[PBEsol] hydroxylated α-cristobalite SiO2(101) (single silanols, 4.9 OH/nm²), band of the rock of CH3 bonded to O (6 modes per cell) at the reacting site before the step O-Hf(OMe)3* → O-HfH(OMe)2* + H2C=O (earlier: Hf(OMe)4 monomer binds at O-H and loses OMe as MeOH), cell area 1.6 nm² (remark: such values missed their lab check in r2SCAN+rVV10): harmonic wavenumber (intensity-weighted mean) = 1133 cm-1